Calculated properties

crystal, case, theory, remark, result
"thermal-mode ALD of WSi2, step 1 WOF4, step 2 Si3H8, on the Si-terminated tetragonal WSi2(112) growth surface", "doses: 10 Pa for 2 s then 100 Pa for 10 s, with 5 s purges", a mean-field microkinetic model on r2SCAN+rVV10//rev-vdW-DF2 (worse than guessing on published processes), "this model missed its lab check; some by-products' volatility is assumed; saturation is unsure, as dense layers rebuild the surface; no growth of WSi2, with solid SiO2 favoured; that may be false, as this functional puts deposition too far uphill; not yet steady", net growth per cycle of silicon at a deposition temperature of 200 °C -0.041 atoms/nm²; net growth per cycle of tungsten at a deposition temperature of 200 °C 0.033 atoms/nm²; net growth per cycle of silicon at a deposition temperature of 300 °C 0.00 atoms/nm²; net growth per cycle of tungsten at a deposition temperature of 300 °C 0.00 atoms/nm²
"thermal ALD, film: TaSi2, starting surface: TaSi2(10-12), Si-terminated, pulse sequence: Ta(CH3)3Cl2, SiH2Cl2", "doses: 10 Pa for 2 s then 100 Pa for 10 s, with 5 s purges", a mean-field microkinetic model on optB88-vdW//rev-vdW-DF2 (worse than guessing on published processes), "this model missed its lab check; the model has no sink for the precursor's carbon, so any that stays limits growth; some by-products' volatility is assumed; saturation is unsure, as dense layers rebuild the surface; self-limited growth", net growth per cycle of silicon at a deposition temperature of 400 °C 0.60 atoms/nm²; net growth per cycle of tantalum at a deposition temperature of 400 °C 0.33 atoms/nm²
"thermal ALD of TiSi2 on Si-terminated C49-TiSi2(021) (axes a < c < b) from Ti(N(CH3)2)4, then SiH2Cl2", "doses: 10 Pa for 2 s then 100 Pa for 10 s, with 5 s purges", a mean-field microkinetic model on r2SCAN+rVV10//rev-vdW-DF2 (worse than guessing on published processes), "this model missed its lab check; the model has no sink for the precursor's carbon, so any that stays limits growth; no growth of TiSi2, with solid Si3N4 favoured; that may be false, as this functional puts deposition too far uphill; not yet steady", net growth per cycle of silicon at a deposition temperature of 200 °C 0.00 atoms/nm²; net growth per cycle of titanium at a deposition temperature of 200 °C 0.00 atoms/nm²; net growth per cycle of silicon at a deposition temperature of 300 °C 0.00 atoms/nm²; net growth per cycle of titanium at a deposition temperature of 300 °C 0.00 atoms/nm²